Calculated properties

When an Y_{Ti} center in TiN is calculated with r2SCAN (remark: not checked against measurements), the trace of the relaxation volume tensor is 9.5 Å3, the strain derivative of the formation energy under tensile biaxial strain in the (001) plane is -274 meV/% and the strain derivative of the defect formation energy under uniaxial tension along [100] is -113 meV/%.

When a Ti_{Hf} center in m-HfO₂ (lowest-energy configuration for each charge state) is calculated with r2SCAN (remark: not checked against measurements), the defect relaxation volume for q = 0 is -4.8 Å3, the strain derivative of the formation energy in charge state 0 under tensile biaxial strain in the (001) plane is 103 meV/% and the formation energy change per unit tensile strain under [100] uniaxial stress, defect charge 0 is 29 meV/%.